First-principles data

r²SCAN+rVV10 run on Pt₄S₅Te₃ in Pm, neutral S monovacancy (site 5 of 5), 24-site supercell, all Δμ = 0 relative to the elemental phases finished: E_f = 2.06 eV
DFT-r2SCAN run on CoNi₂Ga₆ in P3̄m1, Au incorporated on the Ni sublattice, 1 out of 8 finished: a-axis lattice constant = 3.994 Å, c-axis lattice parameter = 9.842 Å, average distance from the dopant site to its 8 nearest neighbors = 2.633 Å, volumetric strain based on volume per atom = 2.232 %
DFT-PBEsol run on Ti4Nb4Si5Ge3 in Pm, Sb substituting for Si (site 3 of 5), 1 in 10 finished: DOS within ~0.4 eV of E_F = 0.560 states/eV per atom
optB88-vdW run on Pt₂CuAl in I4/mmm, (100)-oriented surface, t_film = 4.0 Å (remark: doubtful: it includes the strain energy of another functional's geometry) finished: γ_surf = 1.86 J/m^2